Computed values

With rev-vdW-DF2 on r²SCAN+rVV10 geometries, we obtain for the reaction Si-N + HBr → Si-Br + H-N of one molecule with one Si-N bond in Hf<sub>2</sub>Si<sub>2</sub>O<sub>5</sub>N<sub>2</sub> in non-crystalline form (at one 1.75 Å bond picked for a low transition state and as typical, with the attacked Si bonded to 2 O and 2 N, and the leaving N to 3 Si at angles of 110° and 120° to the bond) (remark: barely checked against measurements; a learned potential made the glass; other bonds change too; probably about 0.2 eV too low, to judge by coupled cluster on molecules; the search is unsure in glasses with a metal; the attacked bond doesn't fully break; a higher saddle may lie on the way) a transition-state energy (relative to the free gas and the empty glass) of 1.89 eV.